Simulation summary

DFT-HSE06 gives a neutral In-on-Au antisite in AuAg8In3 [P3m1] (48-atom cell, from the pure elements) (remark: doubtful: it includes the strain energy of another functional's geometry) an energy of formation of -0.37 eV. PET-OMat-S (machine-learned potential) predicts that a Ba_i^{0} center in BaBiSe3 [P-1] (relative to the pure elements, supercell of 30 atoms) has an energy of formation of -1.13 eV. DFT-PBEsol gives a La_In^{0} center in CaLa2In [P4/mmm] (relative to the pure elements, supercell of 32 atoms) an energy of formation of 1.91 eV. r2SCAN+SOC predicts that a Va_Ca^{0} center in CaYPt2 [P4/mmm] (relative to the pure elements, supercell of 32 atoms) (remark: doubtful: it includes the strain energy of another functional's geometry) has an energy of formation of 2.81 eV. PET-OMAD-S (machine-learned potential) predicts that a neutral Nb vacancy (site 4 of 4) in Nb4WSe10 [Cm] (45-atom cell, from the pure elements) (remark: doubtful: it includes the strain energy of another functional's geometry) has an energy of formation of 4.64 eV. r2SCAN+D3(BJ) gives a Va_Mo^{0} center in VMo2NbO8 [Cmmm] (relative to the pure elements, supercell of 24 atoms) (remark: not the ground state; doubtful: it includes the strain energy of another functional's geometry) an energy of formation of 3.59 eV. MACE-MPA-0 (machine-learned potential) predicts that a neutral Al-on-Ag antisite (site 1 of 2) in AgAl [P21/m] (32-atom cell, Ag-rich) has an energy of formation of 0.42 eV. DFT-r2SCAN gives a Va_O^{0} center in YSO [Cmce] (relative to the pure elements, supercell of 36 atoms) an energy of formation of 6.87 eV. PET-OMAD-S (machine-learned potential) gives a Rh_Mo^{0} center in WMoRh2 [Pmm2] (relative to the pure elements, supercell of 32 atoms) an energy of formation of -0.17 eV. DFT (LDA) gives a Va_O^{0} center (site 4 of 6) in CdZnO2 [P3m1] (relative to the pure elements, supercell of 36 atoms) (remark: doubtful: it includes the strain energy of another functional's geometry) an energy of formation of 4.40 eV. DFT-PBEsol gives a Zn_Hg^{0} center (site 1 of 2) in CdHgZnTe3 [P3m1] (relative to the pure elements, supercell of 36 atoms) an energy of formation of -0.52 eV. DFT-HSE06 gives a C_i^{0} center in Ti8C4O3 [C2/m] (relative to the pure elements, supercell of 30 atoms) (remark: doubtful: it includes the strain energy of another functional's geometry) an energy of formation of -1.88 eV. DFT-PBEsol gives a Ca_i^{0} center in Ca2AgGa3Al4 [P-4m2] (relative to the pure elements, supercell of 30 atoms) an energy of formation of 2.61 eV. DFT-PBEsol predicts that a Va_Lu^{0} center (next to 6 Se) in Lu4Se3S [Pm-3m] (relative to the pure elements, supercell of 32 atoms) has an energy of formation of -0.25 eV. DFT-HSE06 gives a Va_Ge^{0} center in Na2TiGeO5 [P4/nmm] (relative to the pure elements, supercell of 36 atoms) an energy of formation of 12.56 eV. DFT-PBEsol predicts that a C_i^{0} center in RhZn7 [Fm-3m] (32-atom simulation cell, Zn-rich chemical potentials) (remark: doubtful) has an energy of formation of 2.95 eV. r2SCAN+D3(BJ) gives a Va_Te^{0} center (next to 1 Bi and 5 Sb) in BiSb5Se6Te3 [P1] (relative to the pure elements, supercell of 30 atoms) an energy of formation of 1.38 eV. DFT-r2SCAN gives a Hf_Ni^{0} center in HfTiNi2Ge4 [P4mm] (relative to the pure elements, supercell of 32 atoms) an energy of formation of 0.94 eV. AM05 gives a neutral Ir vacancy (next to 12 Ir) in Ir3Pt [P4/mmm] (48-atom cell, Ir-rich) (remark: doubtful: it includes the strain energy of another functional's geometry) an energy of formation of 2.25 eV. DFT-PBEsol gives a neutral Cs vacancy in Cs2NaYCl6 [Fm-3m] (30-atom cell, from the pure elements) an energy of formation of 5.61 eV. DFT-r2SCAN gives a neutral Ti vacancy (site 2 of 2) in Ti4GeC2P [P-6m2] (32-atom cell, from the pure elements) an energy of formation of 5.12 eV. DFT-PBEsol predicts that a Va_Fe^{0} center in LaTi2FeO6 [R3] (relative to the pure elements, supercell of 40 atoms) has an energy of formation of -1.84 eV. DFT-r2SCAN gives a Va_Cl^{0} center in cubic perovskite CsCdCl3 (relative to the pure elements, supercell of 35 atoms) an energy of formation of 3.18 eV. DFT-PBEsol gives a neutral K-on-Ac antisite in KAcCl4 [P4/mmm] (24-atom cell, from the pure elements) an energy of formation of 7.97 eV.